DFT results

Hf(OiPr)4 adsorbed on dried amorphous SiO2, with strained, exposed Si and 1.4 free OH per nm², coverage 0.34 per nm², reacted: split into HfC9H21O3 (on O and Si) and C3H7O (on Si), 1 Hf-O bond opened | ωB97M-V//r2SCAN+rVV10 (remark: the same calculation in r2SCAN+rVV10 missed its lab check; one small patch, and a learned potential made the glass; counts from the monomer, though the vapour can be largely dimers; the surface is metastable, as it has a lower form; other products may be lower) | reactive adsorption energy relative to the gas-phase molecule (negative = exothermic): -5.23 eV
F2 on Si(111) whose top Si atoms each carry one H, coverage 0.87 per nm², reacted: split into 2 × F (on Si), 1 F-F bond opened | HSE06-D3//r2SCAN+rVV10 (remark: not checked against measurements) | reactive adsorption energy relative to the gas-phase molecule (negative = exothermic): -7.08 eV